DFT results

Compound & Space group & Case & Method & Remark & Result \\
\hline
reaction Ti(CH3CH(CH3)O)N* + H* → TiN* + CH3CH(CH3)OH* on N/Ti-terminated TiN(100) & - & - & harmonic transition-state theory on RPBE//rev-vdW-DF2 & the saddle is only one stage's, and another may be higher; DFT didn't follow the whole path & log10 of the site-normalized forward rate constant in s⁻¹ at unit coverages, 200 °C -4.5; log10 of the site-normalized forward rate constant in s⁻¹ at unit coverages, 300 °C -1.3; log10 of the site-normalized forward rate constant in s⁻¹ at unit coverages, 400 °C 1.0; lg(k$_{rev}$/s⁻¹) at 300 °C, site-normalised, unit coverages 11.0 \\
gas-phase dissociative ionization e⁻ + Et2S → CH3CH2S⁺ (rearranged) + C2H5 + 2 e⁻ & - & parent molecule: diethyl sulfide & CCSD(T)//ωB97X-D3(BJ) & not checked against measurements & 0 K thermochemical threshold energy 10.26 eV \\
CH$_{3}$CCH adsorbate on Ni(111) & - & - & r2SCAN+rVV10//rev-vdW-DF2 & the same calculation in rev-vdW-DF2 missed its lab check & adsorption energy, with more negative values meaning stronger binding -2.86 eV; formation energy ΔE$_{f}$ with respect to gaseous CH$_{4}$ and H$_{2}$ 2.45 eV \\
4H-carborundum & - & ($\mathrm{C_{i}}$ + $\mathrm{C_{i}}$) complex, 4H polytype, charge +1, spin 1/2, about Cs symmetry, nucleus: Si with 4 C at 1.81 to 1.86 Å, 2.68 Å from the atom with the most spin & DD-PBE0 on HSE06 geometries & the isotropic part lacks core polarization & isotropic HFCC of ²⁹Si -37.6 MHz; axial component b of the ²⁹Si hyperfine tensor (A∥ = a + 2b) -18.6 MHz \\
OH-terminated amorphous Ta$_{2}$O$_{5}$ (4.7 OH nm⁻²) & - & tricarbonyl(trimethylenemethane)ruthenium adsorbed on a full inhibitor layer of aniline (bound by aniline + OH* → C6H6N* + H2O; 3.9 per nm²), 10 Pa gas pressure, 1.27 nm² cell & transition-state theory on HSE06-D3(BJ)//r2SCAN+rVV10 & not checked against measurements; one patch of a glass that a learned potential made; the slab has a lower form; with estimated vibrations & log₁₀ of the equilibrium fractional surface coverage of the undissociated molecule at 250 °C, reactions excluded -9.1 \\
bare Cu(111) & - & reaction Hf(NMe2)4 → C8H23HfN4* + H* (by C-H scission; Hf(NMe2)4 = tetrakis(dimethylamido)hafnium) at a full inhibitor layer of butylphosphonic acid (bound by BuPO3H2 → PC4H10O3* + ½ H2; 5.4 per nm²), 1.48 nm² cell, gas at 10 Pa & transition-state theory on optB88-vdW//r2SCAN+rVV10 & not checked against measurements; a surface atom is drawn up, over an unknown barrier; from a constrained structure, not a true saddle; with estimated vibrations & log10 of the forward rate constant from the adsorbed state (s⁻¹) at 250 °C -22.8 \\
In-Ga-Zn oxide (amorphous, 3:1:2 metal atomic ratio) & - & O atom (bonded to 2 In and 1 Zn at 1.94 to 2.14 Å), undefected host, quenched structure no. 5 & r2SCAN with semicore states & such values missed their lab check; a learned potential made the glass; the sign means little, as η is near 1 & C_Q (e²qQ/h) of ¹⁷O -5.71 MHz \\
cubic ZrCu$_{2}$Zn & Fm$\bar{3}$m & cell and coordinates from the r²SCAN meta-GGA & r2SCAN + Boltzmann transport with a constant mean free path & this method missed its lab check & ordinary Hall coefficient R$_{0}$ in the weak-field limit at 295 K (negative for electron-like carriers) 3.45 ×10⁻¹⁰ m³/C \\
gaseous NbBr3 & - & name: niobium tribromide & ωB97M-V//ωB97X-D3(BJ) & not checked against measurements & vertical ionisation energy (VIE) 8.11 eV; ionization energy (adiabatic) 7.91 eV; vertical electron affinity 2.08 eV; adiabatic electron affinity 2.39 eV; VDE of the anion 2.62 eV \\
bare C54-TiSi2(001) & - & C atom (in C2H6In; bonded to 3 H and In, and to Ti of the surface) of reacted InMe3 (split into C2H6In (on Si and Ti) and CH3 (on Si)), coverage 0.64 per nm² & PBEsol ΔSCF on r2SCAN+rVV10 geometries & its lab check passed, but had no case like this; the thin slab distorts; the surface is metastable, as it has a lower form; other products may be lower & E$_{B}$(C 1s) (E$_{F}$ = 0, calibrated to one experimental line) 284.02 eV \\
wurtzite zinc monoxide & - & $\mathrm{Sn_{Zn}}$ defect, ground-state structure at each charge state q & HSE & not checked against measurements & relaxation volume for q = +1, E$_{F}$ at the VBM 13.0 Å^3; V$_{rel}$ (q = +1, E$_{F}$ = CBM) 15.6 Å^3 \\
reaction SiCl4* → SiCl3* + Cl* on Si-terminated PtSi(011) (axes b < a < c) precovered with 15.8 Si per nm² & - & 1.58 nm² surface supercell & harmonic transition-state theory on optB88-vdW//rev-vdW-DF2 & the same calculation in rev-vdW-DF2 missed its lab check on clean surfaces' barriers; the search may have missed a lower arrangement of the layer; may be too fast, as any rise to the separated fragments isn't counted & log10(k$_{f}$/s⁻¹) at 200 °C 6.2; log10(k$_{f}$/s⁻¹) at 300 °C 7.2; log10(k$_{f}$/s⁻¹) at 400 °C 8.0; log10 of the reaction probability per incident gas molecule at 300 °C -4.0 \\
orthorhombic nickel monosilicide & Pnma & free-standing 1.84 nm thick (010) film, thickness: 11 atomic layers, top-side adsorbate: ordered F at 3.5 atoms/nm², temperature: 300 K, transport direction: [100], partitioning: atomic-sphere projection & r²SCAN & - & relative contribution of adsorbed fluorine to the ballistic conductance 0.2 %; relative contribution of atomic layer 1 from the top (nickel and silicon) to the ballistic conductance 10.5 %; relative contribution of atomic layer 2 from the top (nickel and silicon) to the ballistic conductance 8.4 %; relative contribution of atomic layer 3 from the top (nickel and silicon) to the ballistic conductance 8.0 %; relative contribution of atomic layer 4 from the top (nickel and silicon) to the ballistic conductance 8.2 %; relative contribution of atomic layer 5 from the top (nickel and silicon) to the ballistic conductance 8.6 % \\
the gas-phase abstraction Ru(C2H5)Cp(CO)2 + CH3 → Ru(CH3CH)Cp(CO)2 + CH4 & - & - & transition-state theory with Eckart tunneling on r2SCAN-D4//ωB97X-D3(BJ) & not checked against measurements & log10 of the high-pressure-limit rate constant (cm³ molecule⁻¹ s⁻¹) at 100 °C -15.7; log10 of the high-pressure-limit rate constant (cm³ molecule⁻¹ s⁻¹) at 200 °C -15.2; log10 of the high-pressure-limit rate constant (cm³ molecule⁻¹ s⁻¹) at 300 °C -14.9; log10 of the high-pressure-limit rate constant (cm³ molecule⁻¹ s⁻¹) at 400 °C -14.6 \\
first transition state in the aqueous cleavage of the Si-O bond of Si(OH)2-O in the ring Si(OH)2O(Si(OH)2O)3 (a cluster model of SiO2) by water & - & 3 further explicit waters, in pure water, associative path; at this point: Si-O forms & B3LYP-D4/C-PCM & - & Si-O bond distance (bond to the leaving group) 1.683 Å; imag. freq. (abs. value) 135 cm-1; Si-O distance (forming bond) 2.304 Å; ∠(incoming group···central atom–leaving group) 176 degrees \\
gaseous BH(NHMe)2 & - & name: bis(methylamino)borane & CCSD(T)//ωB97X-D3(BJ) & not checked against measurements & ionization energy (adiabatic) 8.31 eV \\
gas-phase ion-pair formation e⁻ + WF5(NHtBu) → WF5⁻ + NHtBu⁺ (rearranged) + e⁻ & - & - & ωB97M-V//ωB97X-D3(BJ) & not checked against measurements & 0 K thermochemical threshold energy 5.71 eV \\
2H-tungsten(IV) selenide & P6$_{3}$/mmc & ($\mathrm{Cl_{Se}}$ + $\mathrm{Cl_{Se}}$) complex, 2H polytype, at the measured lattice, charge 0, atom: W with 2 Cl at 2.52 to 2.53 Å, 4 Se at 2.55 Å and 2 W at 2.92 Å, 2.5 Å from the defect & HSE06 ΔSCF on r2SCAN geometries & such values missed their lab check, which had only other elements & E$_{B}$(W 4f) − E$_{B}$(W 4f, perfect crystal) 0.31 eV \\
antipolar orthorhombic (Pbca) HfO$_{2}$ doped with 12.5 cat.% Fe, charge-compensated by oxygen vacancies on 3.12% of the O sites & - & zero stress, one Hf$_{28}$Fe$_{4}$O$_{62}$ special quasirandom structure (SQS) & HSE06 on r2SCAN+rVV10 geometries & not checked against measurements; an electronic state is unsure & energy of the highest filled state with respect to the polar Pca2_1 phase's, with the anions as the alignment reference -0.24 eV; ΔE$_{CBM}$ vs polar Pca21 phase (anion alignment) 0.04 eV \\
SiH$_{2}$I adsorbate on Mo$_{3}$Si(110), Si-terminated & - & - & RPBE//rev-vdW-DF2 & the same calculation in rev-vdW-DF2 missed its lab check; some starts fell apart, so it may be short-lived & ΔE$_{f}$ (vs. SiH$_{4}$(g), HI(g), H$_{2}$(g)) -1.20 eV \\
amorphous SiO2 with 4.1 OH per nm² & - & reaction O-H* + Ru(tmm)(CO)3 → O-Ru(CO)3(tmm·H)* (Ru(tmm)(CO)3 = tricarbonyl(trimethylenemethane)ruthenium) at a full inhibitor layer of 1,2,4-triazole (bound by triazole + OH* → C2H2N3* + H2O; 3.4 per nm²), 1.45 nm² cell & HSE06-D3(BJ)//r2SCAN+rVV10 & not checked against measurements; an unconfirmed saddle; one patch of a glass that a learned potential made; the slab has a lower form & energy of the transition state with respect to the separated reactants 1.73 eV; activation barrier from the adsorbed state 2.34 eV; TS energy on the inhibited surface relative to that on the uninhibited surface, each at its best site 1.61 eV \\
a 6-atom Cu cluster on θ-TaN(0001), with a full layer of NH in the places of the next N & - & lowest form found, unreacted with the surface & r2SCAN+rVV10 & this method missed its lab check; a lower flat form between the capping groups may have been missed; the program warned about an electronic state; the slab's magnetism may be an artefact; a cluster changed between flat and heaped in this method; an idealized termination & average adatom–adatom binding energy per atom of the cluster, isolated-adatom reference (positive = attractive) 0.59 eV; reaction energy for cluster(N) → cluster(N−1) + isolated adatom, all adsorbed 1.01 eV; ΔE per atom relative to bulk metal 1.56 eV; energy released per atom on forming the adsorbed cluster from free gas-phase atoms (positive if exothermic) 2.58 eV; fragmentation energy into adsorbed clusters of 4 and 2 atoms 1.69 eV; fragmentation energy into adsorbed clusters of 3 and 3 atoms 0.99 eV \\
amorphous-phase InGaZnO$_{4}$ & - & In atom (neighbours O at 2.03, 2.13, 2.18 and 2.20 Å; nearest metal Zn at 3.03 Å; 1.82 Å from the defect) with the most spin in its sphere at an O vacancy (charge +1; the missing O was bonded to 2 In, 1 Ga and 1 Zn; nearest metals In at 1.8 Å, In at 2.1 Å, Ga at 2.1 Å, Zn at 2.7 Å and In at 3.1 Å) & r²SCAN & a learned potential made the glass & s-orbital spin population in the atom's PAW sphere 0.079 electrons; atomic p spin population (PAW sphere) 0.064 electrons; spin-up minus spin-down d occupation in the atom's PAW sphere 0.008 electrons \\
gas-phase reaction e + Mg(OAc)$_{2}$ → Mg(OAc) + OAc⁺ + 2e with rearrangement of the cation & - & - & PBE0-D3(BJ)//ωB97X-D3(BJ) & not checked against measurements & 0 K thermochemical threshold energy 13.15 eV \\